amorphous In-Ga-Zn oxide (In:Ga:Zn = 1:2:1), O atom (neighbours Ga at 1.82 Å (which has 4 O), Zn at 2.03 Å (4 O), In at 2.11 Å (6 O)), defect-free, quenched sample 8, 1 eV broadening, energy scale calibrated to ZnO's measured peak / r2SCAN with a full core hole (remark: not checked against measurements; a learned potential made the glass) / peak cross-section of the O K-edge absorption (1st of 3 peaks): 0.97 Mb / peak cross-section of the O K-edge absorption (2nd of 3 peaks): 0.96 Mb / peak cross-section of the O K-edge absorption (3rd of 3 peaks): 0.41 Mb